## monoclinic Al3Rh2Sr2 in C2/m
r²SCAN results
elastic constant (C11): 92.9 GPa
elastic constant (C12): 40.6 GPa
elastic constant (C13): 38.1 GPa
elastic constant (C22): 125 GPa
elastic constant (C23): 74.7 GPa
elastic constant (C33): 126 GPa

## monoclinic B3HoLi6O9 in P21/c
r²SCAN results
elastic constant (C46): 7.9 GPa

## tetragonal Ba8Bi4O3 in I4/mmm
r2SCAN+rVV10 results
elastic constant (C11): 61.1 GPa
elastic constant (C12): 35.7 GPa
elastic constant (C13): 18.0 GPa
elastic constant (C33): 50.8 GPa
elastic constant (C44): 10.5 GPa
elastic constant (C66): 28.8 GPa

## tetragonal HfIr6Zr in P4/mmm
r²SCAN results
elastic constant (C11): 555 GPa
elastic constant (C12): 115 GPa
elastic constant (C13): 219 GPa
elastic constant (C33): 449 GPa
elastic constant (C44): 219 GPa
elastic constant (C66): 113 GPa

## cubic Mn7O12 in Im-3
r2SCAN+U results
elastic constant (C11): 324 GPa
elastic constant (C12): 148 GPa
elastic constant (C44): 91.3 GPa

## Pa in Fm-3m
r²SCAN results
elastic constant (C11): 107 GPa
elastic constant (C12): 94.1 GPa
elastic constant (C44): 84.3 GPa

## tetragonal Ga3Ni4SnSr2 in P-4m2
r²SCAN results
elastic constant (C11): 143 GPa
elastic constant (C12): 45.0 GPa
elastic constant (C13): 68.7 GPa
elastic constant (C33): 115 GPa
elastic constant (C44): 34.1 GPa
elastic constant (C66): 22.0 GPa

## monoclinic Cu2InSSe2 in Cc
r²SCAN results
elastic constant (C46): -8.9 GPa